HfB2 in P6/mmm, AlB2-type, (10-10)[-12-10] shear, other stress components relaxed; r²SCAN; separation of the neighboring boron atoms pulled apart most when sheared to 0% strain 1.811 Å; separation of the neighboring boron atoms pulled apart most when sheared to 1.4% strain 1.824 Å; separation of the neighboring boron atoms pulled apart most when sheared to 3.5% strain 1.844 Å; separation of the neighboring boron atoms pulled apart most when sheared to 7% strain 1.880 Å; separation of the neighboring boron atoms pulled apart most when sheared to 10.5% strain 1.922 Å; separation of the neighboring boron atoms pulled apart most when sheared to 14% strain 1.982 Å